First-principles data

Sc2HfO5 in #15 by r2SCAN meta-GGA -> volume 12.3 Å³/atom